1. Cd6SSe2Te3 (Cm), Sb substituting for Te (site 2 of 3), 16.7% Sb: DFT (PBEsol) (remark: doubtful) total magnetization of the cell 0.228 Bohr magnetons, maximum spin magnetic moment on a single atom 0.059 Bohr magnetons
2. BaZn2AsSb (P4/nmm), (100) surface, 7.3 Å film: DFT (r2SCAN) surface energy per unit area 0.50 J m⁻²
3. Ti$_3$B$_4$ (C2/m, No. 12), S substitutional on B (S$_\text{B}$) (9-fold site), substitution level 1/20: DFT (r2SCAN) cell length a 4.473 Å, lattice constant b 13.76 Å, c lattice constant 3.049 Å, ⟨d$_{NN}$⟩ (dopant site, 2-fold coordination) 1.997 Å, relative variation of the volume per atom 1.291 %
4. TiBr$_2$ (C2/m, No. 12), 2D sheet, 4-layer-thick film: r2SCAN+D3(BJ) calculated minimum direct band gap 0.337 eV
5. Hf$_2$ZrNbN$_3$ (R3m, No. 160), (11$\bar{2}$0) surface, 6.3 Å thick film: PET-OMat-S (machine-learned potential) surface energy per unit area 1.87 J m⁻²
6. WNi$_3$ (P6$_3$/mmc, No. 194), (10$\bar{1}$0) surface, 8.7 Å thick film: DFT (r2SCAN) WF 4.87 eV
7. ordered K$_{2.5}$Li$_{0.5}$Sb (R$\bar{3}$m, No. 166): DFT (PBEsol) G$_{Hill}$ 5.44 GPa, E$_{Hill}$ 14.43 GPa, elastic constant C$_{11}$ 28.38 GPa, elastic constant C$_{12}$ 12.20 GPa, elastic constant C$_{13}$ 2.87 GPa
8. Ta$_5$W (P4/mmm, No. 123), (110) surface, 9.2 Å thick film: hybrid DFT (HSE06) (remark: doubtful: it includes the strain energy of another functional's geometry) surface energy per unit area 2.70 J m⁻²
9. Ge3C, (11-20) film, about 7 Å thick ({110} on the underlying cubic axes), with Sn for the outermost Ge: hybrid DFT (HSE06) calculated E$_{gap}$ 0.00 eV
10. CoNi2Sn4 (R-3m), Al substituting for Ni, 25% Al: revTPSS density of states within about 0.4 eV of the Fermi energy 0.542 states/eV per atom
11. Sc$_3$GeS$_2$ (P$\bar{3}$m1, No. 164), (11$\bar{2}$0) surface, 3.7 Å thick film: DFT (r2SCAN) surface energy per unit area 1.17 J m⁻²
12. Ca2SnSe4 (Pbam), (010) surface, 5.8 Å film: DFT (r2SCAN) ionization potential (IP) 5.36 eV
13. Ba5Ta4O15 (P-3m1): r2SCAN+rVV10 (remark: doubtful: it includes the strain energy of another functional's geometry) enthalpy of formation -3.38 eV atom⁻¹
14. FrCdCl$_3$ (P6$_3$/mmc, No. 194), Te substitutional on Cl (Te$_\text{Cl}$), substitution level 1/18: hybrid DFT (HSE06) calculated largest energy gap near the Fermi level 2.251 eV, calculated energy of the lowest unoccupied state relative to the highest occupied state 1.506 eV, total magnetization of the cell 1 Bohr magnetons, maximum spin magnetic moment on a single atom 0.606 Bohr magnetons
15. MnAl$_5$ (P$\bar{6}$2m, No. 189), neutral O in an interstitial position (O$_\text{i}$), 36-atom supercell: r2SCAN+rVV10 (remark: doubtful: the moment doesn't fit the electron count, so bands are partly filled on this k-mesh) calculated energy of the lowest unoccupied state relative to the highest occupied state 0.000 eV
16. Ba$_3$MnSb$_2$O$_9$ (P$\bar{3}$m1, No. 164), Sn substitutional on Sb (Sn$_\text{Sb}$), substitution level 1/4: DFT (PBEsol) substitution energy E$_{sub}$ -0.74 eV
17. BiSb$_3$Te$_6$ (P2$_1$/m, No. 11), (010) surface, 8.5 Å thick film: hybrid DFT (HSE06) E$_{vac}$ − E$_{CBM}$ 4.15 eV
18. YAuO (P4/nmm): MACE-MPA-0 (machine-learned potential) enthalpy of formation -2.33 eV atom⁻¹
19. LiTiTe$_2$ (P$\bar{3}$m1, No. 164), (10$\bar{1}$0) surface, 10.1 Å thick film: DFT (r2SCAN) surface energy per unit area 0.40 J m⁻²
20. SrNiGe$_3$ (I4mm, No. 107), (100) surface, 8.7 Å thick film: hybrid DFT (HSE06) calculated E$_{gap}$ 0.00 eV
21. TaVMn$_2$Ir$_2$Al$_2$ (P$\bar{4}$m2, No. 115): optB88-vdW density of states within about 0.4 eV of the Fermi energy 0.302 states/eV per atom
22. ScInAlN3 (C2/c): DFT (r2SCAN) shortest nearest-neighbor distance 2.045 Å
23. CrAu$_5$ (Cmmm, No. 65): DFT (LDA) density of states within about 0.4 eV of the Fermi energy 0.461 states/eV per atom, maximum spin magnetic moment on a single atom 3.551 Bohr magnetons
24. IrPdZnSn (I$\bar{4}$m2, No. 119), (100) surface, 12.4 Å thick film: hybrid DFT (HSE06) WF 4.52 eV
25. Ca$_2$ZrPd$_9$ (P4/mmm, No. 123), neutral interstitial Zr (Zr$_\text{i}$), 24-atom supercell: DFT (r2SCAN) maximum atomic displacement in the host lattice 1.042 Å
26. In$_5$AlN$_4$P$_2$ (P3m1, No. 156), Zn substitutional on In (Zn$_\text{In}$) (site 5 of 5), doped with 5% zinc: DFT (LDA) density of states within about 0.4 eV of the Fermi energy 0.100 states/eV per atom
27. CoNi$_2$, film, in (001) orientation,, ca. 10 Å thick, outermost nickel exchanged for platinum: DFT (PBEsol) ⟨d$_{NN}$⟩ 2.441 Å, thickness between the outermost atoms 8.916 Å, distance from a substituted site to the nearest host atom in the film 2.458 Å
28. FeNi$_5$W$_2$ (I4/mmm, No. 139): DFT (PBEsol) crystallographic density D$_x$ 12.91 g/cm3, ⟨d$_{NN}$⟩ 2.494 Å, cell length a 4.988 Å, c lattice constant 7.410 Å, average distance from Fe to its 12 nearest neighbors 2.537 Å, average distance from Ni to its 12 nearest neighbors 2.537 Å
29. In3Al2PSb4 (Cm), Ga substituting for In (site 2 of 3), 1 in 9: r2SCANh calculated largest energy gap near the Fermi level 1.103 eV, calculated energy of the lowest unoccupied state relative to the highest occupied state 1.103 eV
30. KIrF6 (R-3m), (11-20) surface, 3.8 Å film: SevenNet-0 (machine-learned potential) surface energy per unit area 0.06 J m⁻²
31. RbAg$_2$AuSe$_2$ (C2/m, No. 12): SG4 cell volume per atom 29.6 Å³ per atom
32. Mg$_2$ScPd$_3$ (P4/mmm, No. 123), neutral vacant Mg site (Va$_\text{Mg}$), 48-atom cell, chemical potentials of the pure elements: PET-OMAD-S (machine-learned potential) E$_f$ 2.17 eV